Al3GaN3P (space group P3m1); PET-OMAD-S (machine-learned potential); shear modulus (Hill average) 72.28 GPa; Young's modulus (Hill average) 186.2 GPa; elastic constant C11 233.0 GPa; elastic constant C12 101.8 GPa; elastic constant C13 89.76 GPa; elastic constant C33 296.0 GPa
Ge2PdPt (space group Pmc21); PET-OMat-S (machine-learned potential); shear modulus (Hill average) 46.65 GPa; Young's modulus (Hill average) 125.2 GPa
SnGeSi14 (space group Amm2); GFN1-xTB (tight binding); shear modulus (Hill average) 42.91 GPa; Young's modulus (Hill average) 109.6 GPa; highest zone-centre vibration of the computed cell 464.8 cm⁻¹; energy of mixing from GeSi7 and SnSi7 in the I-42m structure -1.468 meV/atom
LiGd3Ag4 (space group Im-3m); PET-OMat-S (machine-learned potential); shear modulus (Hill average) 16.44 GPa; Young's modulus (Hill average) 44.58 GPa; highest zone-centre vibration of the computed cell 193.6 cm⁻¹; Poisson's ratio (Hill average) 0.356; longitudinal speed of sound in a polycrystal 3.046 km/s; transverse speed of sound in a polycrystal 1.441 km/s
SnSi7C8 (space group Pm); PBE; shear modulus (Hill average) 163.6 GPa; Young's modulus (Hill average) 384.7 GPa; Poisson's ratio (Hill average) 0.176; Vickers hardness (empirical estimate) 24.70 GPa
CuZnS2 (space group P-4m2); PET-OMAD-S (machine-learned potential); shear modulus (Hill average) 18.05 GPa; Young's modulus (Hill average) 50.42 GPa; elastic constant C11 110.4 GPa; elastic constant C12 55.92 GPa; elastic constant C13 76.11 GPa; elastic constant C33 94.65 GPa
Ga6TeSe5 (space group Cm); SevenNet-l3i5+D3(BJ) (machine-learned potential); shear modulus (Hill average) 13.45 GPa; Young's modulus (Hill average) 34.84 GPa; Poisson's ratio (Hill average) 0.295
MnFePdNi2Pt3 (space group Amm2); MACE-MPA-0 (machine-learned potential); shear modulus (Hill average) 84.88 GPa; Young's modulus (Hill average) 222.9 GPa; highest zone-centre vibration of the computed cell 223.1 cm⁻¹; energy of mixing from MnFePdNi5 and MnFePdPt5 in the Amm2 structure -36.03 meV/atom
Na2NbO6Ta (space group R3); PBE; shear modulus (Hill average) 58.60 GPa; Young's modulus (Hill average) 150.1 GPa; elastic constant C11 213.1 GPa; elastic constant C12 69.25 GPa; elastic constant C13 66.08 GPa; elastic constant C33 199.4 GPa
CdHgSSe (space group P3m1); PBE (remark: doubtful); shear modulus (Hill average) 14.17 GPa; Young's modulus (Hill average) 38.61 GPa; elastic constant C11 66.70 GPa; elastic constant C12 40.85 GPa; elastic constant C13 32.23 GPa; elastic constant C33 78.27 GPa
ordered LiI0.75Cl0.25 (space group Pm-3m); PBEsol; shear modulus (Hill average) 16.32 GPa; Young's modulus (Hill average) 40.30 GPa; highest zone-centre vibration of the computed cell 235.6 cm⁻¹; Poisson's ratio (Hill average) 0.235; longitudinal speed of sound in a polycrystal 3.487 km/s; transverse speed of sound in a polycrystal 2.053 km/s
AsGaIn2P2 (space group Cc); PET-OMat-S (machine-learned potential); shear modulus (Hill average) 33.66 GPa; Young's modulus (Hill average) 84.72 GPa; highest zone-centre vibration of the computed cell 331.6 cm⁻¹; energy of mixing from Ga3AsP2 and In3AsP2 in the Cc structure 9.266 meV/atom; Poisson's ratio (Hill average) 0.259; Vickers hardness (empirical estimate) 5.083 GPa
As8Ni3Pt (space group R-3); PET-OMat-S (machine-learned potential); shear modulus (Hill average) 53.56 GPa; Young's modulus (Hill average) 139.4 GPa; highest zone-centre vibration of the computed cell 264.6 cm⁻¹; energy of mixing from PtAs2 and NiAs2 in the Pa-3 structure 15.16 meV/atom; Poisson's ratio (Hill average) 0.301; longitudinal speed of sound in a polycrystal 4.851 km/s
ordered CsBr0.75Cl0.25 (space group Im-3m); PET-OMat-S (machine-learned potential); shear modulus (Hill average) 6.68 GPa; Young's modulus (Hill average) 17.06 GPa; highest zone-centre vibration of the computed cell 76.61 cm⁻¹; energy of mixing from CsCl and CsBr in the Pm-3m structure 4.844 meV/atom; Poisson's ratio (Hill average) 0.277; longitudinal speed of sound in a polycrystal 2.308 km/s
Sc4GaN5 (space group C2/m); PET-OMat-S (machine-learned potential); shear modulus (Hill average) 123.6 GPa; Young's modulus (Hill average) 305.2 GPa
O6Te2Ti (space group P21/c); SevenNet-0 (machine-learned potential); shear modulus (Hill average) 12.30 GPa; Young's modulus (Hill average) 30.28 GPa; highest zone-centre vibration of the computed cell 738.2 cm⁻¹; Poisson's ratio (Hill average) 0.231; longitudinal speed of sound in a polycrystal 2.897 km/s; transverse speed of sound in a polycrystal 1.714 km/s